Simulation summary

According to r²SCAN+rVV10, LiBiS2 in R-3m has a formation enthalpy of -0.9 eV atom⁻¹. At the r²SCAN+rVV10 level, Ag4ZnS3 in P1 shows a formation enthalpy of -0.3 eV atom⁻¹. According to r2SCAN, Ti2MoCr in C2/m has a formation enthalpy of 0.0 eV atom⁻¹. According to r2SCAN, Mg8Co3Cu5Sb8 in R3m has a formation enthalpy of -0.3 eV atom⁻¹. According to r2SCAN, TcFe2B in Cmcm has a formation enthalpy of -0.2 eV atom⁻¹. At the r2SCAN level, ScHfSi in P4/nmm shows a formation enthalpy of -0.6 eV atom⁻¹. At the r²SCAN+U level, FeZrO4 in P1 shows a formation enthalpy of -2.6 eV atom⁻¹. At the r2SCAN level, zinc aluminum selenide in C2/m shows a formation enthalpy of -0.8 eV atom⁻¹. At the HSE06 level, CoSb2O4 in P4_2/mbc shows a formation enthalpy of -1.4 eV atom⁻¹. According to r2SCAN, Cu2VO5 in C2/m has a formation enthalpy of -1.4 eV atom⁻¹. In the lab, CuI (F-43m) shows a formation enthalpy of -67.8 kJ/mol (298.15 K). According to r2SCAN, zinc-blende copper monoiodide has a formation enthalpy of -0.2 eV atom⁻¹. According to r2SCAN, Tl3GaSb4 in P-43m has a formation enthalpy of 0.0 eV atom⁻¹. According to r2SCAN, K3SrF5 in P4/nmm has a formation enthalpy of -3.3 eV atom⁻¹. According to HSE06+D3, MgGe(OH)6 in P-1 has a formation enthalpy of -1.5 eV atom⁻¹. At the r2SCAN level, CaMn5Al7 in Imm2 shows a formation enthalpy of -0.2 eV atom⁻¹. According to r2SCAN, NaAgBiSnO6 in C2 has a formation enthalpy of -1.1 eV atom⁻¹. According to r2SCAN, Mn2Pd2AlGe in P4/mmm has a formation enthalpy of -0.5 eV atom⁻¹. At the r²SCANh level, PrY3H6 in P-3m1 shows a formation enthalpy of -0.7 eV atom⁻¹. At the r2SCAN level, LiPaUO6 in P321 shows a formation enthalpy of -3.3 eV atom⁻¹. At the r²SCAN+rVV10 level, Ag2ScSbO5 in P-1 shows a formation enthalpy of -1.7 eV atom⁻¹. At the r²SCAN+rVV10 level, IrTaO5 in P21/c shows a formation enthalpy of -1.9 eV atom⁻¹. According to r2SCAN, YV6W in P-1 has a formation enthalpy of 0.0 eV atom⁻¹. According to rev-vdW-DF2, SnTaO2N in P-1 has a formation enthalpy of -1.7 eV atom⁻¹. At the r²SCAN+rVV10 level, dimagnesium diphosphate in P4_2/ncm shows a formation enthalpy of -2.7 eV atom⁻¹. At the r2SCAN level, CrAgIn8 in R-3m shows a formation enthalpy of 0.2 eV atom⁻¹. According to HSE06, LaAl25O38 in P-6m2 has a formation enthalpy of -3.1 eV atom⁻¹. At the r2SCAN level, Ca4C3 in C2/m shows a formation enthalpy of -0.1 eV atom⁻¹. According to r2SCAN, YCoSn in Pnma has a formation enthalpy of -0.5 eV atom⁻¹. According to r²SCAN+rVV10, GaSi2Sb in Cc has a formation enthalpy of 0.0 eV atom⁻¹. According to r2SCAN, Zn2Os2O7 in I4122 has a formation enthalpy of -1.2 eV atom⁻¹. At the r2SCAN level, CaNb4Pd2 in P4_2/mnm shows a formation enthalpy of -0.1 eV atom⁻¹. At the r2SCAN level, ordered MnGe0.25Si0.75 in R3 shows a formation enthalpy of -0.2 eV atom⁻¹.